Me-amd transfer from adsorbed Al(CH3CH(CH2)CH3)2(Me-amd) to the Al/Co-terminated CoAl(110) surface (leaving adsorbed Al(CH3CH(CH2)CH3)2), Me-amd: N,N'-dimethylacetamidinate | rev-vdW-DF2 (remark: this method missed its lab check; the program warned about an electronic state) | forward barrier E_a,fwd, referenced to the adsorbed reactant 0.14 eV
NiO(CH2CHCH2)* → NiO* + CH2CHCH2* on Ni(111) | r2SCAN+rVV10//rev-vdW-DF2 (remark: the same calculation in rev-vdW-DF2 missed its lab check) | forward barrier E_a,fwd, referenced to the adsorbed reactant 0.83 eV
the reaction SiHOC(CF3)(CHC(CF3)(O))* → SiOC(CF3)(CHC(CF3)(O))* + H* on Ir(211) | r2SCAN+rVV10//rev-vdW-DF2 (remark: the same calculation in rev-vdW-DF2 missed its lab check; the saddle has no imaginary mode on a rigid slab; the saddle is mainly another motion than the bond's breaking) | forward barrier E_a,fwd, referenced to the adsorbed reactant 0.00 eV
the reaction CH3CNHCH3* → CH3CNHCH2* + H* on Ru(10-15) | r2SCAN+rVV10//rev-vdW-DF2 (remark: the same calculation in rev-vdW-DF2 missed its lab check) | forward barrier E_a,fwd, referenced to the adsorbed reactant 0.58 eV
AlH2(CH3)(ads) → AlH2(ads) + CH3(ads) on γ-TiAl(110) with Al termination | rev-vdW-DF2 (remark: this method missed its lab check) | forward barrier E_a,fwd, referenced to the adsorbed reactant 0.95 eV | E_a,app (from the gas-phase reactant) -1.08 eV
elementary step NH3* → NH2* + H* on F-covered Mo(110) with 7.1 preadsorbed F atoms per nm², simulation cell of 1.12 nm² in the surface plane | optB88-vdW//rev-vdW-DF2 (remark: the same calculation in rev-vdW-DF2 missed its lab check on clean surfaces' barriers; the barrier may be too high, as the path starts above the reactants' lowest state; the layer rearranges into a higher form than its reference, and a lower one may exist) | forward barrier E_a,fwd, referenced to the adsorbed reactant 1.08 eV | reverse reaction barrier with respect to separately adsorbed products 1.37 eV | transition-state destabilization relative to the clean surface, both energies referenced to the gas (positive = less stable) 0.27 eV
CH3CH2CH2* dissociation to CH3CHCH2* + H* on the Al3Sc(111) surface exposing both Al and Sc | optB88-vdW//rev-vdW-DF2 (remark: the same calculation in rev-vdW-DF2 missed its lab check) | forward barrier E_a,fwd, referenced to the adsorbed reactant 0.74 eV
BH3* dissociation into BH2* + H* on the Rh(111) surface at an acac coverage of 1.3 nm⁻², 1.57 nm² cell, acac: acetylacetonate | r2SCAN+rVV10//rev-vdW-DF2 (remark: the same calculation in rev-vdW-DF2 missed its lab check on clean surfaces' barriers; the slab's lower magnetic state isn't used) | forward barrier E_a,fwd, referenced to the adsorbed reactant 0.11 eV
reaction Ru(Me-amd)2* → Ru(CH3NC(CH3)NCH2)(Me-amd)* + H* on Al-terminated RuAl(100), Me-amd: N,N'-dimethylacetamidinate | r2SCAN+rVV10//rev-vdW-DF2 (remark: the same calculation in rev-vdW-DF2 missed its lab check; the barrier may be too low, as DFT didn't follow the whole path) | forward barrier E_a,fwd, referenced to the adsorbed reactant 1.79 eV
the reaction Ta(CH3)2Cl2* → Ta(CH3)Cl2* + CH3* on Al-terminated Al3Ta(110) | RPBE//rev-vdW-DF2 | forward barrier E_a,fwd, referenced to the adsorbed reactant 0.50 eV
Al(CH3)Cl(a) → Al(CH3)(a) + Cl(a) on the Al-terminated (001) face of θ-CuAl2 | r2SCAN+rVV10//rev-vdW-DF2 (remark: the same calculation in rev-vdW-DF2 missed its lab check) | forward barrier E_a,fwd, referenced to the adsorbed reactant 0.55 eV
the reaction Ti(C6H6)* → Ti(cyclo[CCHCHCHCHCH])* + H* on Al-terminated Al3Ti(110) | r2SCAN+rVV10//rev-vdW-DF2 (remark: the same calculation in rev-vdW-DF2 missed its lab check) | forward barrier E_a,fwd, referenced to the adsorbed reactant 1.86 eV